| formula | symmetry | case | method | computed band gap [eV] |
|---|---|---|---|---|
| S5 Se1 Sn3 | P3m1, #156 | +1.5% biaxial strain in the (0001) plane, other dimensions held | r²SCAN+D3(BJ) | 1.27 |
| Mo3 Nb1 Ta1 Ti1 | Cmm2, #35 | - | vdW-DF3-opt2 | 0.00 |